Calculated properties

Formula; Case; Functional; Remark; Arrhenius activation energy of the surface reaction starting from the adsorbed state at 250 °C [eV]; log10 of the first-order rate constant for reaction of the adsorbed species, in s⁻¹, at 250 °C; log10 of the reverse rate constant in s⁻¹ at 250 °C; log10 of the reactive sticking coefficient at 250 °C
a-SiO₂ (4.1 OH/nm²); reaction O-H* + SiH4 → O-SiH3* + H2, 1.45 nm² supercell, gas pressure 10 Pa; transition-state theory on HSE06-D3(BJ)//r²SCAN+rVV10; "r2SCAN+rVV10 missed its lab check on sticking probabilities; one patch of a glass that a learned potential made; the slab has a lower form"; 1.46; -3.4; -11.2; -14.7